Q: What does TPSS give for CoNiAl2 (P4/mmm) (at 6 GPa)?
A: The DOS within ~0.2 eV of EF is 0.518 states/eV per atom and the mean Fermi velocity ⟨vF⟩ is 3.978 10⁵ m/s.